DFT results

With r2SCAN+rVV10, we obtain for Pca2₁ ZrO₂ with 6.25% Ga on cation sites, compensated by vacancies on 1.56% of O sites ((001) film, -3% biaxial strain, Zr₃₀Ga₂O₆₃ SQS cell, homogeneous polarization switching via the tetragonal phase) a mean anion–cation relative displacement of 0.534 Å and an effective charge per anion over the polarisation reversal path of -2.09 e.
Calculations on wz-AlN:Ca,Hf with 8.33% Ca and 8.33% Hf as percentages of all cation sites ((0001) film, -2% biaxial strain, Al₄₀Ca₄Hf₄N₄₈ SQS cell, homogeneous polarization switching via the h-BN-like structure) with r2SCAN+rVV10 yield a mean anion–cation relative displacement of 1.237 Å and an effective charge per anion over the polarisation reversal path of -2.94 e.
With r2SCAN+rVV10, we obtain for polar orthorhombic (Pca21) ZrO2 with Lu on 6.25% of the cation sites and compensating vacancies on 1.56% of the O sites ((111) film at -2% biaxial strain, one quasi-random Zr30Lu2O63 cell, uniform polarization reversal with the polar and spacer layers swapping roles) a mean anion–cation relative displacement of 0.570 Å and an effective charge per anion over the polarisation reversal path of -1.98 e.
Calculations on Hf₀.₅Zr₀.₅O₂:(La,P) in the polar Pca2₁ phase, on 3.12% and 3.12% of cation sites respectively (fully relaxed, one Hf₁₅Zr₁₅LaPO₆₄ SQS, uniform switching through the tetragonal P4_2/nmc structure) with r2SCAN+rVV10 yield a mean anion–cation relative displacement of 0.453 Å and an effective charge per anion over the polarisation reversal path of -1.94 e.